Q: What does rev-vdW-DF2 give for rutile SnO2 (shear strain of +3.6% between the [001] and [110] directions)?
A: The calculated band-gap energy is 0.76 eV.
Experiment gives SnO2 (P42/mnm) a band gap of 3.6 eV (n-type).